{"compound": "cubic RuNb3", "space_group": "Pm-3n", "method": "DFT (PBEsol)", "remark": "doubtful: two programs disagree under PBEsol", "refractive index at 589 nm": 4.075}
{"compound": "triclinic PdO2F5", "space_group": "P1", "system": "1.5 GPa", "method": "rMS-RPBEl", "remark": "doubtful", "refractive index at 589 nm": 1.764, "imaginary refractive index (589 nm)": 0.763}